Simulation summary

hBN with C on B(0,0) B(1,0) B(1,1) N(0,-1) N(0,0) N(1,1) and O on N(2,1) and Be on B(1,-1) at (+3, −1)% strain | r2SCAN Berry phase and orbital centroids | Stark dipole 3.45 D